First-principles data

formula, space group, system, functional, remark, result
In6P3AsSb2, P3m1, -, DFT (PBEsol), -, softest optical mode frequency at q = 0 (negative if unstable) 24.46 cm-1
CsCuSe, "Cmcm, #63", -, optPBE-vdW, -, softest optical mode frequency at q = 0 (negative if unstable) 21.72 cm-1
Au₃Sn, "Pmmn, #59", -, PET-OMAD-S (machine-learned potential), -, softest optical mode frequency at q = 0 (negative if unstable) 43.11 cm-1
VRu2Si, Fm-3m, at 7.5 GPa, DFT-LDA, not the ground state, softest optical mode frequency at q = 0 (negative if unstable) 241.8 cm-1
BaLa₂O₄, "Cmcm, #63", -, DFT (PBEsol), -, softest optical mode frequency at q = 0 (negative if unstable) 29.99 cm-1
CdMg₃O₄, "P4̄m2, #115", -, HSE06 hybrid DFT, -, softest optical mode frequency at q = 0 (negative if unstable) 94.54 cm-1
BeCu₄S₄Te, "R3m, #160", -, PET-OMAD-S (machine-learned potential), -, softest optical mode frequency at q = 0 (negative if unstable) 38.28 cm-1
Mg₂Zn₂S₃Te, "Amm2, #38", external pressure of 3 GPa, HSE06 hybrid DFT, -, softest optical mode frequency at q = 0 (negative if unstable) 48.44 cm-1
KLiGeF₆, "P312, #149", -, PET-MAD-S 1.6 (machine-learned potential), -, softest optical mode frequency at q = 0 (negative if unstable) 94.04 cm-1
Hg₆STe₅, "C222, #21", -, Stillinger-Weber (force field), -, softest optical mode frequency at q = 0 (negative if unstable) 45.34 cm-1
BeZnS₂, "P4̄m2, #115", -, optB88-vdW, -, softest optical mode frequency at q = 0 (negative if unstable) 143.5 cm-1
nickel perrhenate, "P3̄m1, #164", "biaxial ε∥ = +1%, (0001) plane", r²SCAN+rVV10, -, softest optical mode frequency at q = 0 (negative if unstable) -27.64 cm-1
Cs₂N₃I, "P4/mbm, #127", -, SevenNet-l3i5 (machine-learned potential), -, softest optical mode frequency at q = 0 (negative if unstable) 33.61 cm-1
Be2CuAlTe4, I-42m, -, PET-OMat-S (machine-learned potential), -, softest optical mode frequency at q = 0 (negative if unstable) 72.20 cm-1
CdHgZn₂S₄, "Cm, #8", external pressure of 4 GPa, Stillinger-Weber (force field), -, softest optical mode frequency at q = 0 (negative if unstable) 71.04 cm-1
BaMgIn₃, "I4̄m2, #119", -, HSE06 hybrid DFT, -, softest optical mode frequency at q = 0 (negative if unstable) 48.62 cm-1
Cr₂Mn, "Cmcm, #63", "+1.6% biaxial strain parallel to (010), zero out-of-plane strain", DFT (PBEsol), -, softest optical mode frequency at q = 0 (negative if unstable) 112.6 cm-1
HfAlC₂, "P4/mmm, #123", uniaxially strained by -2.4% along [001], HSE06 hybrid DFT, -, softest optical mode frequency at q = 0 (negative if unstable) 196.9 cm-1
FrK₃Br₄, "Cmmm, #65", -, DFT (PBEsol), -, softest optical mode frequency at q = 0 (negative if unstable) 30.09 cm-1; mean electronic dielectric constant ε∞ 2.672; directionally averaged long-wavelength refractive index 1.635
Cs₂SnCl₂I₂, "I4/mmm, #139", "biaxial ε∥ = -0.8%, (100) plane", r2SCAN meta-GGA, -, softest optical mode frequency at q = 0 (negative if unstable) -69.11 cm-1
CaZn₂Si₂, "I4/mmm, #139", -, PET-MAD-S 1.6 (machine-learned potential), -, softest optical mode frequency at q = 0 (negative if unstable) -34.59 cm-1
SrCa₄S₅, "C2/m, #12", -, DFT (PBEsol), -, softest optical mode frequency at q = 0 (negative if unstable) 101.5 cm-1; mean electronic dielectric constant ε∞ 5.139; directionally averaged long-wavelength refractive index 2.267
GaAlNAs, "R3m, #160", -, r2SCAN meta-GGA, -, softest optical mode frequency at q = 0 (negative if unstable) 57.90 cm-1
ZrPb₂S₅Se, "P3m1, #156", with the lattice vectors of ZrSn₂S₅Se, rVV10, -, softest optical mode frequency at q = 0 (negative if unstable) 17.40 cm-1
Ni₃Co₂Cu, "P3̄m1, #164", with the lattice vectors of Ti₃Co₂Cu, PET-OMat-S (machine-learned potential), -, softest optical mode frequency at q = 0 (negative if unstable) 48.68 cm-1
SrScZn2Ga2, P-3m1, -, DFT (PBEsol), -, softest optical mode frequency at q = 0 (negative if unstable) 88.74 cm-1; phonon-limited basal-plane resistivity at room temperature 19.63 micro-ohm cm; phonon contribution to the c-axis resistivity at room temperature 40.61 micro-ohm cm; λ 0.322; electron mean free path (EMFP) at room temperature 8.293 nm
La2Co2PbSi, P4mm, -, MACE-MPA-0 (machine-learned potential), -, softest optical mode frequency at q = 0 (negative if unstable) 63.03 cm-1
Sr₂PCl, "R3̄m, #166", -, optB88-vdW, -, softest optical mode frequency at q = 0 (negative if unstable) 98.01 cm-1
TiSn3C4, R3m, -, DFT (PBEsol), -, softest optical mode frequency at q = 0 (negative if unstable) 67.68 cm-1
GdSnAl3, I4mm, -, DFT (PBEsol), -, softest optical mode frequency at q = 0 (negative if unstable) 72.56 cm-1
Cu₂STe, "I4̄2d, #122", -, DFT-LDA, doubtful: it relaxed to a cell whose proportions differ from the given one's by over 8%, softest optical mode frequency at q = 0 (negative if unstable) 50.09 cm-1
Hf₂Nb₅, "R3̄m, #166", -, DFT (PBEsol), -, softest optical mode frequency at q = 0 (negative if unstable) 29.13 cm-1